Calculated properties

With rev-vdW-DF2, we obtain for chain-C6 adsorbed on Si-terminated tetragonal MoSi2(112) (chain-C6: a chain of bare carbon atoms) a d(C_ads–Si_surf), shortest of 1.83 angstrom, a d(C_ads–Mo_surf), shortest of 2.22 angstrom and a d_max(C-C) within the adsorbate of 1.47 angstrom.
With HSE06 on r2SCAN geometries, we obtain for an O atom (bonded to 2 In and 2 Ga; 3.54 Å from the defect) at interstitial H (charge -1; as a hydroxyl; nearest metals Ga at 2.5 Å, Ga at 2.7 Å, In at 2.7 Å, Zn at 2.7 Å and Ga at 2.8 Å) in amorphous InGaZnO4 (remark: such values missed their lab check; a learned potential made the glass; it may ionize in a larger cell; metals trap two of the electrons, and in HSE06 such forms are almost never as stable as charge +1; includes a lasting rearrangement of the glass) a ¹⁷O quadrupolar coupling constant C_Q of 2.90 MHz.
With r2SCAN, we obtain for cleavage fracture on a (10-10) plane decorated with Be_Al substitutional defects in AlN (aluminum nitride) (P63mc, no. 186) (wurtzite-type, Be sheet concentration 1.62 nm⁻², i.e. 1 per 4 (1×1) cells of the plane, no net charge, interplanar gap of 1.79 Å at the cut, each half ending in Al and N, Be inside the crystal prior to cleavage) a Be Bader charge of 1.70 e, a shortest beryllium-nitrogen distance of 1.722 angstrom, a local magnetic moment on Be of 0.00 μB and an elongation along the sheet normal of -0.02 angstrom.
With r2SCAN-D4//PBE0-D3(BJ), we obtain for the gas-phase reaction AlBr3(AsH3) → AlBr3 + AsH3 (remark: this method missed its lab check) a DH_298 (bond dissociation enthalpy) of 58.9 kJ/mol.
With PBEsol on HSE06 geometries, we obtain for the O_i–Al_Si pair in 4H-silicon carbide (4H polytype, charge 0, spin 1/2, on the quasi-cubic site of Si, about Cs symmetry, nucleus: Si with 4 C at 1.82 to 1.88 Å, 1.82 Å from the atom with the most spin, mean of 2 alike) (remark: the isotropic part lacks core polarization) an isotropic ²⁹Si hyperfine parameter A_iso of 22.8 MHz and an axial component b of the ²⁹Si hyperfine tensor (A∥ = a + 2b) of 0.64 MHz.
With transition-state theory on optB88-vdW//r2SCAN+rVV10, we obtain for the reaction C6H15O3Si* + H2 → Si(nPr)(OMe)3 + H* at a full inhibitor layer of trimethoxy(propyl)silane (bound by Si(nPr)(OMe)3 → SiC6H15O3* + ½ H2; 1.9 per nm²) on bare Ru(0001) (1.57 nm² cell, gas at 10 Pa) (remark: r2SCAN+rVV10 missed its lab check on layers' densities and losses; a barrierless path may exist; a higher saddle may lie on the way; the adsorbed molecule has a nearly broken bond; the reference surface relaxed to a lower form) a log10 of the rate constant from the adsorbed state in s⁻¹ at 250 °C of 12.7.
Calculations on Al3Ni (Pnma, no. 62) (ideal stoichiometry) with PBEsol + transition-state theory with r2SCAN vibrations (remark: the same calculation in r2SCAN missed its lab check on diffusion in compounds; leaves out a mechanism that could be faster; a lower path may exist) yield an E_a of the net-transport (non-tracer) diffusivity of Ni along a at 300 °C of 2.50 eV, a log10 D_Ni (cm²/s) at 100 °C, ∥ a, net transport, not tracer of -34.3, a log10 D_Ni (cm²/s) at 300 °C, ∥ a, net transport, not tracer of -22.5 and a log10 D_Ni (cm²/s) at 400 °C, ∥ a, net transport, not tracer of -19.2.
Calculations on the V_O–Sn_Si pair in low quartz (silicon dioxide) (net spin moment: 0 μB for charge +2, 1 μB for charge +1) with DD-r2SCAN (remark: it has rearranged away from the named sites; one charge is never the lowest (negative U); an unsure charge correction; one vibration describes it poorly; such values missed their lab check) yield a Huang–Rhys S of the final charge state +2 after a vertical transition at the geometry of charge state +1 of 94, an effective mode energy in charge state +2, one-dimensional +2/+1 configuration coordinate of 21 meV, a Huang–Rhys S of the final charge state +1 after a vertical transition at the geometry of charge state +2 of 130, an effective mode energy in charge state +1, one-dimensional +2/+1 configuration coordinate of 23 meV and an emission FWHM at 0 K for hole capture in charge state +1 of 0.55 eV.
Calculations on the aqueous cleavage of the B-O bond of B(OH)2-OPO(OH)2 (a cluster model of borophosphosilicate glass) by OH⁻ (explicit solvation by 3 further H2O, 1 mol dm⁻³ etchant, by an associative mechanism) with r2SCAN-D4/SMD//B3LYP-D4 (remark: this method missed its lab check) yield a free energy of activation ΔG_act (25 °C, max. rise from reactants or any prior minimum) of 28.1 kJ/mol and a lg(k/s⁻¹) per bond from Eyring theory at 25 °C and c(etchant) = 1 mol/L of 7.9.
Calculations on Si_Se in 2H-molybdenum diselenide (P63/mmc, no. 194) (chemical potentials referenced to the elemental phases) with HSE06 (remark: not checked against measurements) yield a defect formation energy with E_F halfway between the VBM and CBM of 2.64 eV, a ground-state defect charge for E_F − E_V = E_g/2 of -1 e, a formation energy at the VBM for charge state 0 of 2.70 eV and a formation energy at the VBM for charge state -1 of 3.35 eV.
Calculations on the aqueous cleavage of the Si-N bond of Si(OH)3-NHSiH3 (a cluster model of silicon nitride) by HO2⁻ (keeping its O-O bond) (explicit solvation by 3 further H2O, 1 mol dm⁻³ etchant, by an associative mechanism) with DLPNO-CCSD(T)/CBS//B3LYP-D4 plus ωB97M-V/SMD solvation (remark: this method missed its lab check) yield a Gibbs free energy of association of the separated reactants into the reactant complex at 25 °C of -11.3 kJ/mol, a G_rel of the 1st TS (forming Si–O bond, 25 °C, zero at separated reactants) of 34.8 kJ/mol, a Gibbs free energy at 25 °C of adduct intermediate Int1 referenced to the infinitely separated reactants of 8.2 kJ/mol, a Gibbs free energy of the second transition state (H transfer) relative to the separated reactants at 25 °C of 41.2 kJ/mol, a free energy of intermediate 2 (an adduct) with respect to the isolated reactants at 25 °C of 25.7 kJ/mol and a free energy of the H-transfer transition state TS3 relative to the isolated reactants at 25 °C of 33.3 kJ/mol.
With ωB97M-V//ωB97X-D3(BJ), we obtain for gaseous SiH2(NEt2) (name: (diethylamido)dihydridosilicon) a weight of Si-centered 3p orbitals in the relaxed anion's excess-electron orbital of 69 %, a weight of Si-centered 3s orbitals in the relaxed anion's excess-electron orbital of 19 %, a weight of H-centered 1s orbitals in the relaxed anion's excess-electron orbital of 7 % and a r_rms (added-electron orbital, anion at its optimized geometry) of 1.8 angstrom.